r2SCAN+rVV10 predicts that Rb5CuAs2 (P63/mmc) has a Cu–As nearest-neighbor distance of 2.31 angstrom, a Rb–As nearest-neighbor distance of 3.43 angstrom and a Rb–Cu nearest-neighbor distance of 3.43 angstrom. DFT (r2SCAN) predicts that Lu2Cu(SO4)2(TeO3)2 (P-1) has a dE_g/dP of -17.4 meV/GPa, a calculated change in band gap per unit volumetric strain of 0.81 eV, a calculated direct-gap volume deformation potential aV of 0.82 eV, a logarithmic derivative of the magnetic moment with respect to volume of -0.09 and a bulk modulus (K) of 46.4 GPa.